According to DFT (r2SCAN), HoFeGe2 (P21/m) has a Ho 5d PDOS at EF (states/eV/Ho atom) of 0.47, a Fe 3d PDOS at EF (states/eV/Fe atom) of 0.80, a Ge 4s PDOS at EF (states/eV/Ge atom) of 0.030 and a Ge 4p PDOS at EF (states/eV/Ge atom) of 0.21.

At the DFT (r2SCAN) level, Ga2PtPd5 (No. 55) shows a Pd–Ga nearest-neighbor distance of 2.74 Å, a closest Pd–Pd contact distance of 2.74 Å and a Pt–Ga nearest-neighbor distance of 2.74 Å.

According to DFT (r2SCAN), antiperovskite CdNi3N has an unscreened intraband plasma energy of 3.54 eV, a lowest plasmon frequency of 11.01 eV, a solar absorptance of an opaque sample of 53 %, a daylight transmittance of a 10 nm film of 41 % and a mean imaginary part of the interband dielectric function from 800 to 2500 nm of 19.

At the hybrid DFT (HSE06) level, BaLaAgS3 (Cmcm) shows a calculated energy band gap of 2.7 eV.